Simulation summary

compound; theory; remark; work of separation [J/m²]
palladium(111) [Fm-3m]/Y₂MoO₆(110) [C2/c]; r²SCAN+rVV10; this method failed a lab check: work of separation; 0.68